Calculated properties

Calculations on γII-Li<sub>2</sub>FeSiO<sub>4</sub> with r2SCAN+U yield an elastic stiffness constant C<sub>44</sub> of 57.9 GPa, an elastic stiffness constant C<sub>55</sub> of 40.6 GPa and an elastic stiffness constant C<sub>66</sub> of 45.2 GPa.
With DFT (r2SCAN), we obtain for Ba<sub>3</sub>Al<sub>2</sub>Sn<sub>3</sub> (Cmcm, orthorhombic) an elastic stiffness constant C<sub>44</sub> of 20.9 GPa, an elastic stiffness constant C<sub>55</sub> of 30.1 GPa and an elastic stiffness constant C<sub>66</sub> of 16.5 GPa.
With DFT (r2SCAN), we obtain for ZrRhAl5 (P4/mmm) an elastic stiffness constant C<sub>11</sub> of 241 GPa, an elastic stiffness constant C<sub>12</sub> of 46.9 GPa, an elastic stiffness constant C<sub>13</sub> of 70.7 GPa, an elastic stiffness constant C<sub>33</sub> of 250 GPa, an elastic stiffness constant C<sub>44</sub> of 76.6 GPa and an elastic stiffness constant C<sub>66</sub> of 63.2 GPa.
With DFT (r2SCAN), we obtain for Ca<sub>2</sub>Zn<sub>2</sub>Al<sub>3</sub> (C2/m, monoclinic) an elastic stiffness constant C<sub>11</sub> of 104 GPa, an elastic stiffness constant C<sub>12</sub> of 24.7 GPa, an elastic stiffness constant C<sub>13</sub> of 30.6 GPa, an elastic stiffness constant C<sub>22</sub> of 108 GPa, an elastic stiffness constant C<sub>23</sub> of 36.8 GPa and an elastic stiffness constant C<sub>33</sub> of 105 GPa.
With r2SCAN+U, we obtain for monoclinic CeTaO<sub>4</sub> an elastic stiffness constant C<sub>46</sub> of -5.9 GPa.
Calculations on Ba<sub>3</sub>Sb<sub>2</sub>O<sub>6</sub> (P-1, triclinic) with DFT (r2SCAN) yield an elastic stiffness constant C<sub>24</sub> of -6.1 GPa, an elastic stiffness constant C<sub>25</sub> of -1.8 GPa, an elastic stiffness constant C<sub>26</sub> of 3.0 GPa, an elastic stiffness constant C<sub>34</sub> of -5.4 GPa, an elastic stiffness constant C<sub>35</sub> of -0.9 GPa and an elastic stiffness constant C<sub>36</sub> of 1.0 GPa.
With r2SCAN+U, we obtain for Ca<sub>2</sub>MnTiO<sub>6</sub> (P2<sub>1</sub>/c, monoclinic) an elastic stiffness constant C<sub>46</sub> of -1.6 GPa.
Calculations on FeTiO<sub>3</sub> (Cc, monoclinic) with r2SCAN+U yield an elastic stiffness constant C<sub>44</sub> of 61.8 GPa, an elastic stiffness constant C<sub>55</sub> of 63.8 GPa, an elastic stiffness constant C<sub>66</sub> of 80.7 GPa, an elastic stiffness constant C<sub>15</sub> of -26.4 GPa, an elastic stiffness constant C<sub>25</sub> of 9.1 GPa and an elastic stiffness constant C<sub>35</sub> of -6.6 GPa.
Calculations on MnC6H2O4N2·2H2O (#2) with r2SCAN+rVV10 yield an elastic stiffness constant C<sub>11</sub> of 70.5 GPa, an elastic stiffness constant C<sub>12</sub> of 25.2 GPa, an elastic stiffness constant C<sub>13</sub> of 47.8 GPa, an elastic stiffness constant C<sub>22</sub> of 30.8 GPa, an elastic stiffness constant C<sub>23</sub> of 25.1 GPa and an elastic stiffness constant C<sub>33</sub> of 89.9 GPa.
Calculations on Mg2TaNbN4 (P2/m) with DFT (r2SCAN) yield an elastic stiffness constant C<sub>46</sub> of 5.2 GPa.
Calculations on Y2MgFeC (P4/mmm) with DFT (r2SCAN) yield an elastic stiffness constant C<sub>11</sub> of 180 GPa, an elastic stiffness constant C<sub>12</sub> of 19.5 GPa, an elastic stiffness constant C<sub>13</sub> of 34.1 GPa, an elastic stiffness constant C<sub>33</sub> of 196 GPa, an elastic stiffness constant C<sub>44</sub> of 51.6 GPa and an elastic stiffness constant C<sub>66</sub> of 20.7 GPa.
Calculations on Gd3CCl3 (I4132) with DFT (r2SCAN) yield an elastic stiffness constant C<sub>11</sub> of 126 GPa, an elastic stiffness constant C<sub>12</sub> of 16.1 GPa and an elastic stiffness constant C<sub>44</sub> of 25.3 GPa.